HSE06 at r²SCAN's lattice run on zinc-blende InP [#216], Si atom occupying an In lattice site neighboring a P-on-In antisite defect, charge +1, Cs symmetry, local vibrational mode: the highest of 10 found about its light atoms, mainly a stretch of P-Si (remark: the defect has a further local mode, which wasn't calculated; further local modes may be missing) finished: vibrational wavenumber in the harmonic approximation using a cell with 64 sites and a single k point = 483 cm^-1
RPBE//rev-vdW-DF2 run on PtF₄* -> PtF₃* + F* on PtSi(011) with Si termination, in the b < a < c setting (remark: further bonds break past the saddle) finished: reaction barrier measured from the adsorbed reactant = 0.16 eV
transition-state theory on HSE06-D3(BJ)//r²SCAN+rVV10 run on a-Al₂O₃ with a surface OH coverage of 7.2 per nm², hexafluoroacetylacetone (enol) adsorbed, at a gas pressure of 10 Pa, in a 1.11 nm² simulation cell (remark: not checked against measurements; one patch of a glass that a learned potential made; the slab has a lower form) finished: log10 of the equilibrium site occupancy (fraction of sites) by the intact molecule at 250 °C, neglecting reactions = -3.9
r²SCAN-D4//ωB97X-D3(BJ) run on gas-phase dissociative ionization e⁻ + SiF3(SMe) → SiF3 + SMe⁺ + 2 e⁻ (remark: not checked against measurements) finished: thermodynamic energy threshold E_thr at 0 K = 12.89 eV
r²SCAN-D4//ωB97X-D3(BJ) run on dissociation of ReOF into ReF and O in the gas phase (remark: not checked against measurements; a ground state's spin is unsure) finished: bond cleavage energy at 0 K = 7.16 eV
RPBE run on single Ru adatom on the Mo(110) surface whose outermost layer is one-quarter Ge (remark: not checked against measurements; the added element's arrangement is assumed) finished: surface migration energy by the hopping mechanism, easiest direction = 0.661 eV, barrier for replacement of a surface-layer atom by the adatom (exchange process) = 0.422 eV
DFT (r2SCAN) run on the fcc Cu(111) / 4 atomic planes of hcp Re(0001) / fcc Cu(111) junction, listed from the bottom up, matched at 16:13:16 surface cells, strained by up to 1.1%, each crystal's close-packed rows turned from the last one's by 14° then 14°, the two leads aligned (remark: this method missed its lab check; an idealized interface) finished: Dupré work of adhesion of the Re/upper Cu interface = 3.29 J/m^2
DD-PBE0 on HSE06 geometries run on beta-Si₃N₄, P atom occupying a N lattice site, charge +1, spin 1/2, on the N site with 3 Si at a mean 1.73 Å, about C3h symmetry, nucleus: P with 3 Si at 2.12 to 2.13 Å, part of the defect and with the most spin (remark: this charge is never the stable one) finished: Voronoi spin population of the atom = 0.641 electrons
r²SCAN + transition-state theory with r²SCAN vibrations run on Al₃Cu₂ [#164], 0.2 at.% Cu-rich (remark: this method missed its lab check on diffusion in compounds; a lower path may exist) finished: Arrhenius activation energy of the basal-plane mass-transport diffusion coefficient of Al (not the tracer coefficient) at 300 °C = 1.24 eV, log10 of the mass-transport (not tracer) diffusion coefficient of Al in cm²/s at 100 °C in the basal plane = -18.8, log10 of the mass-transport (not tracer) diffusion coefficient of Al in cm²/s at 300 °C in the basal plane = -13.1, log10 of the mass-transport (not tracer) diffusion coefficient of Al in cm²/s at 400 °C in the basal plane = -11.5, pre-exponential factor of the net-transport (non-tracer) diffusion coefficient of Al in the basal plane = 0.006 cm²/s, activation volume for Al diffusion perpendicular to the c axis, net transport rather than tracer = 0.87 atomic volumes
r²SCAN+rVV10 run on hydroxylated α-cristobalite SiO₂(101) (single silanols, 4.9 OH/nm²), gain peak (mostly the antisymmetric deformation of CH3 bonded to Si) in the infrared difference spectrum (after less before, reacting groups only, field normal to the surface, 20 cm-1 line width) of the step O-H* + SiMe3Cl → O-SiMe2Cl* + CH4, computational cell 1.6 nm² in area (remark: not checked against measurements; the product may have lower forms) finished: ΔIIR gained per cell (equal-height single line) = 7.5 km/mol
LAK + Boltzmann transport run on hcp Ru(11-20) after random deposition of 7.5 F atoms per nm² and a subsequent anneal, sample-averaged (N = 2), 80 Å² surface area per cell (remark: the same calculation in r2SCAN missed its lab check) finished: drift-momentum loss fraction 1 − p on electron scattering (specular = 0) = 0.768, direction-averaged (ρ − ρ_bulk)·d per surface of a thick film = 5.90 μΩ cm nm, surface-scattering contribution to the resistivity–thickness product per surface, thick-film limit, current along [0001] = 3.18 μΩ cm nm, surface-scattering contribution to the resistivity–thickness product per surface, thick-film limit, current along [1-100] = 8.62 μΩ cm nm
LC-ωPBE-D3(BJ)/SMD//B3LYP-D4 run on the aqueous oxidation of the Si-Si bond of Si(OSiH3)(SiH3)(OH)-SiH3 (a cluster model of silicon with oxygen) by HO2⁻, 3 further explicit waters, etchant at 1 mol/L, multistep oxidation (remark: this method missed its lab check) finished: effective activation Gibbs energy at 25 °C (maximum rise above the lowest preceding minimum, reactants included) = 52.6 kJ mol⁻¹, log10 k (Eyring, per bond, k in s⁻¹, 25 °C, 1 M etchant) = 3.6
ωB97X-D3(BJ) run on gaseous GeHFCl2⁻, doublet, anion of: dichlorofluorogermane finished: fluorine–germanium–hydrogen angle = 102 degrees
LC-ωPBE-D3(BJ)/SMD//B3LYP-D4 run on the aqueous cleavage of the Si-F bond of Si(OSiH3)(OH)2-F (a cluster model of fluorinated SiO2) by water, 3 further explicit waters, in pure water, associative path (remark: this method missed its lab check) finished: effective activation Gibbs energy at 25 °C (maximum rise above the lowest preceding minimum, reactants included) = 73.6 kJ mol⁻¹, log10 of the Eyring rate constant per bond (s⁻¹) in pure water at 25 °C = -0.1
r²SCAN+rVV10//rev-vdW-DF2 run on the reaction TiBr4(g) + 2 SiCl4(g) + 6 H2(g) → TiSi2(s) + 4 HBr(g) + 8 HCl(g) (remark: this method missed its lab check, putting depositions too far uphill) finished: reaction energy (electronic) = 9.78 eV, free energy of reaction, ΔGr, at 200 °C and a partial pressure of 1 bar for each gas = 7.44 eV, free energy of reaction, ΔGr, at 300 °C and a partial pressure of 1 bar for each gas = 6.96 eV, free energy of reaction, ΔGr, at 400 °C and a partial pressure of 1 bar for each gas = 6.49 eV
DFT (r2SCAN) run on monoclinic HfO₂ [#14], H at an interstitial site neighboring a F atom occupying an O lattice site, ground-state configuration in each charge state (remark: the pair may not be bound; not checked against measurements) finished: ΔV_rel (q = +2, EF = EV) = -0.1 Å3, V_rel (q = +2, EF = CBM) = 1.6 Å3, sensitivity of the defect formation energy to biaxial tensile strain in the (001) plane, charge state +2, electron chemical potential at the VBM = -34 meV/%, dE^f/dε under [100] uniaxial tension, charge state +2, EF = EV = 53 meV/%
ωB97X-D3(BJ) run on gaseous VO2F⁺, doublet, cation of: fluorodioxovanadium finished: vibrational zero-point energy = 0.206 eV
rev-vdW-DF2 run on the reaction Al(CH3CH(CH3)O)Cl2* → Al(CH3CH(CH3)O)Cl* + Cl* on Al-terminated γ-TiAl(110) (remark: this method puts whole depositions too far uphill) finished: reaction energy with each species adsorbed separately = 0.28 eV
transition-state theory on r²SCAN+rVV10 (no better than guessing on published processes) run on bare TiN(100) versus amorphous SiO2 with 4.1 OH per nm², initial uptake of MoCl5 after the inhibitor butylphosphonic acid (100 Pa; a layer with a one-molecule gap in each cell wherever it stays), precursor at 10 Pa (remark: this method missed its lab check on sticking probabilities; first steps on ideal surfaces, not a film's selectivity; one patch of a glass that a learned potential made; the limits are for a further step that takes 1 s or no time; the slab has a lower form; this approach missed its lab check on selectivity; uptake on TiN(100) is rough) finished: lower bound on log₁₀(r_TiN(100)/r_SiO₂) at 400 °C = -0.7, lower bound on log₁₀(r_TiN(100)/r_SiO₂) at 550 °C = -1.4, log10 of the TiN(100)/SiO₂ uptake rate ratio, upper limit, at 400 °C = 0.8, log10 of the TiN(100)/SiO₂ uptake rate ratio, upper limit, at 550 °C = 0.1
RPBE on rescaled r²SCAN geometries run on Ni2Si [Pnma], F trapped at a vacancy of Ni, the lowest of the inequivalent Ni sites (remark: not checked against measurements) finished: log10 of the vacancy concentration per host atom required to trap 50% of the F at 100 °C = -26.1, log10 of the vacancy concentration per host atom required to trap 50% of the F at 400 °C = -14.6, log10 of the vacancy concentration per host atom required to trap 50% of the F at 800 °C = -9.3
PBEsol at r²SCAN's lattice run on 4H-SiC, vacancy on the Si sublattice neighboring a N atom occupying a C lattice site, 4H polytype, charge -3, Cs symmetry, atom: the defect's N, with 3 Si as neighbours finished: Einstein frequency along the stiffest axis (all other atoms fixed) = 760 cm^-1
HSE06 on r²SCAN geometries run on an extra Bi atom in organosilicate glass (SiCOH) with CH2 as a quarter of its bridges, mean over cells' lowest sites (remark: not checked against measurements; the glass is a bond-switching model) finished: transition level ε(+/2+) measured from the VBM = 1.01 eV, transition level ε(0/+) measured from the VBM = 2.48 eV, transition level ε(-/0) measured from the VBM = 4.91 eV
scalar-relativistic ωB97M-V run on pair of neutral Cs and Os atoms in vacuum, state: lowest found, energy reference: free atoms (remark: not checked against measurements; lacks spin-orbit coupling, which matters here) finished: interaction potential at an internuclear distance of 2 Å = 2.785 eV, interaction potential at an internuclear distance of 2.2 Å = 0.591 eV, interaction potential at an internuclear distance of 2.4 Å = -0.481 eV, interaction potential at an internuclear distance of 2.6 Å = -0.997 eV
DFT (PBEsol) run on rutile TiO2 with 1 La for Ti and 1 interstitial Li in 8 formula units, lowest arrangement found, stress-free, space group P1, the ideal rutile cell's axes a ≤ b (remark: not checked against measurements; the rutile cell is partly reconstructed; the cell is polar, so this may be a frozen ferroelectric's response; undoped rutile TiO2 comes out much too soft; includes local shifts around the defects) finished: ionic polarisation using formal charges = 24.0 μC cm⁻²
harmonic transition-state theory on optB88-vdW//rev-vdW-DF2 run on Cl atom transfer from adsorbed RuCl₂(CO)₃ to the Al-terminated RuAl(100) surface, leaving RuCl(CO)₃* (remark: the same calculation in rev-vdW-DF2 missed its lab check on barriers; it probably has a faster way to split; no saddle, as the path falls straight to the products) finished: log10(kf/s⁻¹) at 200 °C = 10.6, log10(kf/s⁻¹) at 300 °C = 10.9, log10(kf/s⁻¹) at 400 °C = 11.2, log10(k_rev/s⁻¹) at 300 °C, per site at unit coverages = 5.3, reactive sticking coefficient at 300 °C (log10) = 0.0
DFT (r2SCAN) run on amorphous Ga-Zn oxide (Ga:Zn = 2:1), O atom (bonded to 2 Ga and 1 Zn; 3.49 Å from the defect) at an O vacancy holding one H (charge -1; as H on metal; the missing O was bonded to 2 Ga and 1 Zn; nearest metals Ga at 1.4 Å, Zn at 1.5 Å, Ga at 2.1 Å, Zn at 3.1 Å and Ga at 3.3 Å) (remark: not checked against measurements; a learned potential made the glass; metals trap two of the electrons, and in HSE06 such forms are almost never as stable as charge +1; without the cell's charged background, about 0.2 eV higher per unit of positive charge; with the core hole its sign may differ) finished: ΔEB(O 1s, initial state) with respect to the pristine-film O average = 0.24 eV, initial-state contribution to the O 1s binding energy shift, referenced to the same atom with no defect present = 0.00 eV
ωB97M-V//ωB97X-D3(BJ) run on dissociative ionization of gaseous SiCl(NH₂) to SiCl⁺ + NH₂ + 2e⁻ by electron impact (remark: not checked against measurements) finished: thermodynamic energy threshold E_thr at 0 K = 11.69 eV
DFT (r2SCAN) run on near-interfacial V_O defect containing 2 added H atoms, a-Al₂O₃ on a-InGaZnO₄, within non-crystalline InGaZnO₄, 0.2 Å from interface no. 1 (remark: one site in one model; shallow levels aren't counted; the passivant doesn't stay bonded at the defect; its depth differs with its charge) finished: equilibrium trap charge state with EF at Ev of a-InGaZnO₄ = 4 e, stable charge state with the Fermi level at the conduction band minimum of a-InGaZnO₄ = 2 e
r²SCAN+rVV10 run on MoO₂Cl₂(ads) on TiN(111) with NH termination, one NH on every next nitrogen lattice site, not dissociated, surface concentration 1.08E14 cm-2 (remark: not checked against measurements; an idealized termination) finished: ΔE_ads (negative means binding) = -1.15 eV
RPBE run on Ga dangling bond back-bonded to three N atoms near the Al₂O₃/Al₀.₂₅Ga₀.₇₅N(0001) interface, 0.9 Å into the Al0.25Ga0.75N from interface 1, the Ga face, (0001), of Al0.25Ga0.75N against Al2O3, total charge 0, reaction: Ga-H + HF → Ga-F + H2 (remark: one path at one site in one model; an end point may not be fully relaxed; the products have a lower arrangement; not checked against measurements) finished: reverse reaction barrier = 0.78 eV, EFS − EIS = -0.52 eV
r²SCAN-D4//ωB97X-D3(BJ) run on the gas-phase dissociation PCl4 → PCl3 + Cl (remark: not checked against measurements) finished: bond cleavage energy at 0 K = 1.23 eV
HSE06 at r²SCAN's lattice run on C-type Sc₂O₃, H at an interstitial site neighboring a N atom occupying an O lattice site, charge 0, C1 symmetry, local vibrational mode: the 2nd highest of 2, a bend or wag of H across its bond to N finished: wave number within the harmonic approximation = 949 cm^-1